Formula; Case; Theory; Remark; Result
isolated system of one neutral ruthenium atom and one neutral barium atom; lowest state found, E(AB) − E(A) − E(B); scalar-relativistic MP2; "not checked against measurements; far from CCSD(T), as second order isn't enough"; "pair interaction energy at an interatomic distance of 1.6 Å 10.46 eV; pair interaction energy at an interatomic distance of 1.8 Å -0.143 eV; pair interaction energy at an interatomic distance of 2 Å -3.798 eV; pair interaction energy at an interatomic distance of 2.2 Å -4.204 eV"
an isolated pair of neutral Ne and Cr atoms; lowest electronic state found, relative to the separate atoms; scalar-relativistic CCSD(T); not checked against measurements; "pair interaction energy at an interatomic distance of 0.9 Å 70.94 eV; pair interaction energy at an interatomic distance of 1 Å 47.76 eV; pair interaction energy at an interatomic distance of 1.1 Å 30.48 eV; pair interaction energy at an interatomic distance of 1.2 Å 19.17 eV; pair interaction energy at an interatomic distance of 1.3 Å 12.02 eV; pair interaction energy at an interatomic distance of 1.4 Å 7.610 eV"
isolated system of one neutral beryllium atom and one neutral aluminum atom; lowest state found, E(AB) − E(A) − E(B); scalar-relativistic Hartree-Fock; not checked against measurements; "pair interaction energy at an interatomic distance of 1.2 Å 12.55 eV; pair interaction energy at an interatomic distance of 1.3 Å 9.113 eV; pair interaction energy at an interatomic distance of 1.4 Å 6.444 eV; pair interaction energy at an interatomic distance of 1.5 Å 4.420 eV; pair interaction energy at an interatomic distance of 1.6 Å 2.942 eV; pair interaction energy at an interatomic distance of 1.8 Å 1.230 eV"
isolated system of one neutral vanadium atom and one neutral bismuth atom; lowest state found, E(AB) − E(A) − E(B); scalar-relativistic r2SCAN; "not checked against measurements; r2SCAN's free V atom has a configuration that isn't the lowest in CCSD(T); lacks spin-orbit coupling, which matters here"; "pair interaction energy at an interatomic distance of 1 Å 199.0 eV; pair interaction energy at an interatomic distance of 1.1 Å 133.8 eV; pair interaction energy at an interatomic distance of 1.2 Å 90.10 eV; pair interaction energy at an interatomic distance of 1.3 Å 59.70 eV; pair interaction energy at an interatomic distance of 1.4 Å 39.69 eV; pair interaction energy at an interatomic distance of 1.5 Å 25.94 eV"
isolated system of one neutral molybdenum atom and one neutral lanthanum atom; lowest state found, E(AB) − E(A) − E(B); scalar-relativistic Hartree-Fock; not checked against measurements; "pair interaction energy at an interatomic distance of 0.8 Å 655.9 eV; pair interaction energy at an interatomic distance of 0.9 Å 419.4 eV; pair interaction energy at an interatomic distance of 1 Å 272.8 eV; pair interaction energy at an interatomic distance of 1.1 Å 176.5 eV; pair interaction energy at an interatomic distance of 1.2 Å 114.9 eV; pair interaction energy at an interatomic distance of 1.3 Å 74.87 eV"
isolated system of one neutral iodine atom and one neutral cesium atom; lowest state found, E(AB) − E(A) − E(B); scalar-relativistic ωB97M-V; not checked against measurements; "pair interaction energy at an interatomic distance of 0.35 Å 10343.0 eV; pair interaction energy at an interatomic distance of 0.4 Å 7218.3 eV; pair interaction energy at an interatomic distance of 0.45 Å 5176.7 eV; pair interaction energy at an interatomic distance of 0.5 Å 3804.5 eV; pair interaction energy at an interatomic distance of 0.6 Å 2106.7 eV; pair interaction energy at an interatomic distance of 0.7 Å 1275.5 eV"
an isolated pair of neutral Mg and Ag atoms; lowest electronic state found, relative to the separate atoms; scalar-relativistic Hartree-Fock; not checked against measurements; "pair interaction energy at an interatomic distance of 1.1 Å 64.37 eV; pair interaction energy at an interatomic distance of 1.2 Å 41.36 eV; pair interaction energy at an interatomic distance of 1.3 Å 26.90 eV; pair interaction energy at an interatomic distance of 1.4 Å 17.78 eV; pair interaction energy at an interatomic distance of 1.5 Å 11.93 eV; pair interaction energy at an interatomic distance of 1.6 Å 8.085 eV"
an isolated pair of neutral Zn and Ir atoms; lowest electronic state found, relative to the separate atoms; scalar-relativistic PBE0; "not checked against measurements; lacks spin-orbit coupling, which matters here"; "pair interaction energy at an interatomic distance of 1.6 Å 10.19 eV; pair interaction energy at an interatomic distance of 1.8 Å 2.946 eV; pair interaction energy at an interatomic distance of 2 Å 0.164 eV; pair interaction energy at an interatomic distance of 2.2 Å -0.843 eV"